Simulation summary

Within r²SCAN+U shifted to the HSE06 gap, MnPO4 [P-1] is found to have a refractive index at 589 nm (at 33° from a) of 1.69, a refractive index at 589 nm (at 12° from c) of 1.92 and a refractive index at 589 nm (at 55° from b) of 1.99. Within r²SCAN+rVV10, Ag1 Cl5 Zr1 [C2/c, no. 15] is found to have an electron mass (along c) of 0.86 m_e, an electron mass (along b) of 1.0 m_e and an electron mass (normal to the bc plane) of 20 m_e. Within DFT (r2SCAN), Au3 In1 Sc2 [P-3m1, no. 164] is found to have a formation energy of -0.76 eV per atom. Na4Ge2Te5 [P-1] was studied in r²SCAN+SOC, where its r2SCAN gap with the coupling equals 1.24 eV. Ca1 Pt1 Sr1 [Pnma, no. 62] was studied in DFT (r2SCAN), where its formation energy equals -0.78 eV per atom. The 119Sn Mössbauer parameters of Al3 Mg3 Pt1 Sn2 [P-62m, no. 189] was studied in DFT (r2SCAN), where its isomer shift against CaSnO3 or SnO2 (Sn) equals 1.88 mm/s, its quadrupole splitting (Sn) equals -0.17 mm/s, its field gradient Vzz (Sn) equals 2.06 ×10²¹ V/m² and its field gradient's asymmetry (Sn) equals 0.00. Within DFT (r2SCAN), ordered CaMg<sub>0.5</sub>Zn<sub>1.5</sub>Al<sub>2</sub> [P-4m2, no. 115] is found to have an absorption of a small sphere in water (400 to 700 nm) of 13 μm²/μm³ and an absorption of a small sphere in water (700 to 1350 nm) of 5.8 μm²/μm³. Al2 Pd5 Y2 Zr1 [P4/mbm, no. 127] was studied in DFT (r2SCAN), where its interband ε2 (3 eV) equals 8.6 and its interband ε2 (5 eV) equals 8.7. bonaccordite (Ni<sub>2</sub>FeO<sub>2</sub>(BO<sub>3</sub>)) was studied in r²SCAN+U, where its elastic constant (C44) equals 49.1 GPa, its elastic constant (C55) equals 62.3 GPa and its elastic constant (C66) equals 120 GPa. Au1 Na1 Po1 [Pnma, no. 62] was studied in r²SCAN+rVV10, where its mean Bader charge (Na) equals 0.83 e, its mean Bader charge (Au) equals -0.43 e and its mean Bader charge (Po) equals -0.40 e. Within DFT (r2SCAN), Pd2 Sr3 Zn1 [Pnma, no. 62] is found to have a mean Bader basin volume (Sr) of 23.0 Å³, a mean Bader basin volume (Pd) of 40.4 Å³ and a mean Bader basin volume (Zn) of 23.5 Å³. Fe1 Ru1 Zr2 [P4/mmm, no. 123] was studied in DFT (r2SCAN), where its log moment slope with log volume equals 2.85 and its hydrostatic bulk modulus equals 162 GPa. Within DFT (r2SCAN), Ag1 O6 Sb1 W1 [P-31c, no. 163] is found to have a hole mass (in the ab plane) of 2.1 m_e and a hole mass (along c) of 1.5 m_e. Ni10 P3 Zn1 [P-3m1, no. 164] was studied in DFT (r2SCAN), where its states at the Fermi level equals 0.46 per eV per atom. Within DFT (r2SCAN), Ag2 Ca3 Sn1 [P4/mmm, no. 123] is found to have a states at Fermi level with spin-orbit coupling of 0.52 per eV per atom. Within r²SCAN+rVV10, Ge1 P4 Sr4 [P-43n, no. 218] is found to have a nearest neighbours (Ge–P) of 2.35 Å and a nearest neighbours (Sr–P) of 3.08 Å. CsRb2LaF6 [C2/m] was studied in DFT (r2SCAN), where its quadrupole coupling size (Rb) equals 12.4 MHz, its highest NQR line (Rb) equals 7.12 MHz, its field gradient Vzz (La) equals -4.57 ×10²¹ V/m², its field gradient's asymmetry (La) equals 0.79, its quadrupole coupling size (La) equals 22.8 MHz and its highest NQR line (La) equals 4.56 MHz. Within DFT (r2SCAN), Bi1 Hf1 O6 Sb1 [P-31c, no. 163] is found to have an energy above hull of 78 meV/atom, a cohesive energy of 5.34 eV/atom, a density of 8.07 g/cm³ and a formation energy with spin-orbit coupling of -2.133 eV/atom. Sr4Pt2Ag [R-3m] was studied in DFT (r2SCAN), where its plasma frequency equals 3.02 eV, its rms Fermi velocity equals 4.05 ×10⁵ m/s, its resistivity times mean free path equals 23.8 ×10⁻¹⁶ Ω m², its lowest plasma frequency equals 3.01 eV, its highest plasma frequency equals 3.03 eV and its resistivity times mean free path along best axis equals 22.8 ×10⁻¹⁶ Ω m². Pt3 Rh3 Ru2 [Immm, no. 71] was studied in DFT (r2SCAN), where its mean Bader charge (Ru) equals 0.30 e, its mean Bader charge (Rh) equals 0.10 e and its mean Bader charge (Pt) equals -0.30 e. S1 Sn1 [Cmcm, no. 63] was studied in r²SCAN+rVV10 shifted to the HSE06 gap, where its calculated onset above band gap equals 0.83 eV, its onset of direct absorption at 10 per μm equals 2.77 eV, its direct absorption at 589 nm equals 0.77 per μm and its efficiency of an ideal solar cell 0.5 μm thick by direct absorption equals 11.1 %. In the lab, B1 Cl4 Cs1 (phase not stated) shows a formation enthalpy of -225 kcal/mol. Within r²SCAN+rVV10, B1 Cl4 Cs1 [P4<sub>2</sub>/nmc, no. 137] is found to have a formation energy of -1.65 eV per atom. Al3 Au4 Ca2 Cu1 [P-4m2, no. 115] was studied in DFT (r2SCAN), where its mean Bader charge (Ca) equals 1.46 e, its mean Bader charge (Cu) equals 0.03 e, its mean Bader charge (Au) equals -1.98 e and its mean Bader charge (Al) equals 1.65 e. Ga1 Pd1 V2 [P4/mmm, no. 123] was studied in DFT (r2SCAN), where its plasma frequency equals 4.28 eV, its rms Fermi velocity equals 4.78 ×10⁵ m/s, its resistivity times mean free path equals 13.4 ×10⁻¹⁶ Ω m², its lowest plasma frequency equals 3.92 eV, its highest plasma frequency equals 4.45 eV and its resistivity times mean free path along best axis equals 11.9 ×10⁻¹⁶ Ω m². Within hybrid DFT (HSE06), Ca1 Cd2 K2 S4 [C2/m, no. 12] is found to have a calculated least direct gap of 2.71 eV and a calculated band gap with spin-orbit coupling of 2.71 eV. La3 S8 Tl4 Y1 [R-3m, no. 166] was studied in DFT (r2SCAN), where its r2SCAN gap without the coupling equals 2.04 eV. Al2 Au8 In1 [C2/m, no. 12] was studied in DFT (r2SCAN), where its formation energy equals -0.22 eV per atom. Ca3VPd12 [P4/mmm] was studied in DFT (r2SCAN), where its formation energy equals -0.46 eV per atom. TaV4W5 [P4/mmm] was studied in DFT (r2SCAN), where its volume equals 14.9 Å³ per atom. Au7 Ga5 Y1 [Imm2, no. 44] was studied in DFT (r2SCAN), where its plasma frequency equals 4.16 eV, its rms Fermi velocity equals 7.36 ×10⁵ m/s, its resistivity times mean free path equals 22.2 ×10⁻¹⁶ Ω m², its lowest plasma frequency equals 3.59 eV, its highest plasma frequency equals 5.09 eV and its resistivity times mean free path along best axis equals 16.1 ×10⁻¹⁶ Ω m². Within DFT (r2SCAN), C1 Ge2 Mo2 Y1 [P4/mmm, no. 123] is found to have a mean Bader charge (Y) of 1.77 e, a mean Bader charge (Mo) of 0.67 e, a mean Bader charge (Ge) of -0.78 e and a mean Bader charge (C) of -1.56 e. Within DFT (r2SCAN), U2Pu3NbN6 [C2/m] is found to have a states at Fermi level with spin-orbit coupling of 0.43 per eV per atom.